First-principles data

Q: What does PBEsol on r2SCAN geometries give for Ir solute in tantalum nitride (P-62m) (rich limits from the elemental reference phases or the onset of spontaneous vacancy formation, neglecting secondary compound phases) (remark: not checked against measurements; may not be converged with the cell's size; this route is in doubt)?
A: The equilibrium interstitial diffusion activation energy Q in the Ta-rich limit, measured from its lowest-energy site is 6.78 eV and the equilibrium interstitial diffusion activation energy Q in the N-rich limit, measured from its lowest-energy site is 9.47 eV.